crystal; symmetry; system; theory; remark; result
bare amorphous InGaZnO4 substrate; -; "surface O atom (bonded to 2 Ga, and to B of the adsorbate; 0.4 Å below the adsorbate-free surface's top heavy atom) beside intact adsorbed BCl3, at a coverage of 0.86/nm²"; r2SCAN on r2SCAN+rVV10 geometries; "one small patch, and a learned potential made the glass; partly dissociated, with a bond stretched by over 18%; at best metastable, as a reacted form is lower"; "ground-state q_Bader(O) -1.45 e; O Bader charge (core-hole state, incl. hole charge) -0.87 e"
C; Fd-3m; Al on C's site, charge -1, no free-carrier scattering, 1e20 defects/cm³; r2SCAN + T-matrix and Boltzmann transport; this method missed its lab check on dopants that give free carriers; "average phonon-defect scattering rate at 4 THz due to force-constant changes only 0.18 ns⁻¹; average phonon-defect scattering rate at 6 THz due to force-constant changes only 0.97 ns⁻¹; average phonon-defect scattering rate at 8 THz due to force-constant changes only 3.4 ns⁻¹; average phonon-defect scattering rate at 12 THz due to force-constant changes only 28 ns⁻¹; average phonon-defect scattering rate at 16 THz due to force-constant changes only 200 ns⁻¹; average phonon-defect scattering rate at 24 THz due to force-constant changes only 94 ns⁻¹"
gaseous Bi(NMe2); -; name: (dimethylamido)bismuth; PBE0-D3(BJ)//ωB97X-D3(BJ); "the singlet is spin-contaminated, so the true gap may differ much; a ground state's spin is unsure"; relative electronic energy of the singlet (triplet = 0) 0.16 eV
monoclinic HfO2; P21/c; La on Hf's site, net spin 2 μB at charge +1 and 1 μB at charge 0; HISS; "the same atoms are lower as another defect; the host itself traps this carrier about as well; this method missed its lab check"; "(+/0) defect level above the top of the valence band 0.75 eV; (+/0) defect level below the bottom of the conduction band 5.83 eV"
beta-trisilicon tetranitride; -; beryllium at the silicon position, q = -2, defect density 1×10²⁰ cm⁻³, RTA at 300 K, without phonon-carrier scattering; r2SCAN + T-matrix and Boltzmann transport; "this method missed its lab check on dopants that give free carriers; the defect's scattering is probably a little low; the change in the bonds probably reaches beyond the atoms calculated; this method makes the pure crystal's conductivity far too high"; "frequency at which the cumulative κ_L reaches 50% of its total 4.2 THz; phonon MFP Λ at κ_cum/κ_L = 50% 330 nm"
gaseous C2H; -; name: ethynyl radical; binary-encounter-Bethe (BEB) theory on Hartree-Fock orbitals with an ωB97M-V threshold; not checked against measurements; incident electron energy at maximum ionization cross section 74 eV
nickel monoaluminide (NiAl); Pm-3m; boron trapped by the aluminum vacancy, B coordinated by 8 Ni and 6 Al, vacancy formation energy included, B referenced to α-rhombohedral boron and removed Al to elemental Al; DFT-r2SCAN; not checked against measurements; energy of solution ΔE_sol (ZPE not included) 2.34 eV
glassy SiO_x at x = 1.75 (Si40O70 structural model); -; one Ar atom, deepest energy well in a single cell, centered 3.44 Å from the closest atom of the undisturbed matrix, with a closest contact of 3.44 Å between Ar and O; r2SCAN on r2SCAN+rVV10 geometries; "not checked against measurements; the glass is a bond-switching model"; binding energy of the dissolved species in the host (free gas as zero, negative if bound) -0.09 eV
the first intermediate in the aqueous cleavage of the Ge-O bond of Ge(OH)3-OGe(OH)3 (a cluster model of GeO2) by NH3; -; "3 further explicit waters, etchant at 1 mol/L, associative path; at this point: adduct"; ωB97M-V/SMD//B3LYP-D4; -; "Wiberg bond index of the Ge–O bond to the leaving group 0.57; partial charge on the central Ge from IAO population analysis 1.70 e; q_IAO(leaving O) -0.94 e; Ge–N Wiberg index for the newly created bond 0.44"
amorphous In-Ga-Zn-O (In:Ga:Zn = 2:3:1); -; Ga atom (bonded to 4 O at 1.83 to 1.93 Å), sample 1, generated by quenching, no defect introduced; HSE06 on r2SCAN geometries; "such values missed their lab check; a learned potential made the glass"; nuclear quadrupole coupling constant C_Q of ⁷¹Ga 19.9 MHz
bare Ge(100), with buckled dimers (p(2×2)); -; Cl atom (bonded to Ge of the surface) of the adsorbed product of the step MoO2Cl2 → MoO2Cl* + Cl*, coverage 0.78 per nm²; r2SCAN+rVV10; the product may have lower forms; "distance from adsorbate Cl to the bonded surface Ge atom 2.19 angstrom; z − z(top heavy atom of the adsorbate-free surface) 1.6 angstrom"
β-carborundum; -; scandium at the silicon position, net charge -1 per defect, number density 1 x 10^20/cm^3, scattering by free charge carriers excluded; PBEsol (partly with r2SCAN force constants) + T-matrix and Boltzmann transport; "the same calculation in r2SCAN missed its lab check on dopants that give free carriers; the defect's scattering is probably a little low; from a small supercell, whose images affect the defect strongly"; "mean defect-induced phonon scattering rate at 2 THz 0.29 ns⁻¹; mean defect-induced phonon scattering rate at 3 THz 1.9 ns⁻¹; mean defect-induced phonon scattering rate at 4 THz 11 ns⁻¹; mean defect-induced phonon scattering rate at 6 THz 280 ns⁻¹; mean defect-induced phonon scattering rate at 8 THz 110 ns⁻¹; mean defect-induced phonon scattering rate at 12 THz 53 ns⁻¹"
the gas-phase reaction [Zr(NCO)4]2 → 2 Zr(NCO)4; -; -; a collision-limit estimate on ωB97M(2)//PBE0-D3(BJ); not checked against measurements; "upper bound on log10(k∞/s⁻¹) at 200 °C 6.2; upper bound on log10(k∞/s⁻¹) at 300 °C 8.3; upper bound on log10(k∞/s⁻¹) at 400 °C 9.9"
Sr-doped m-HfO2 (P21/c), 3.12 cat% Sr, with 1.56% compensating O vacancies; -; epitaxial constraint: polar phase (001), biaxial strain -1%, orientation of lowest energy for this phase, 1 SQS, Hf31SrO63; DFT-PBEsol; not checked against measurements; "smallest of the three pseudocubic lattice parameters 4.973 angstrom; middle pseudocubic lattice parameter 5.188 angstrom; longest edge of the pseudocubic cell 5.315 angstrom"
reactant complex of the gas-phase protolysis Ir(EtCp)(cod) + HI → Ir(cod)I + EtCpH; -; "singlet; EtCpH: 1-ethylcyclopentadiene, cod: 1,5-cyclooctadiene"; ωB97X-D3(BJ); -; "relative entropy at 298 K and 1 bar (vs. separated reactants) -146.4 J/(mol K); net Hirshfeld charge on the first reactant moiety 0.04 e"
MgO; Fm-3m; Na on Mg's site next to a vacancy of Mg, in its lowest form at each charge; DFT-HSE06; not checked against measurements; defect relaxation volume for q = 0 7.6 Å^3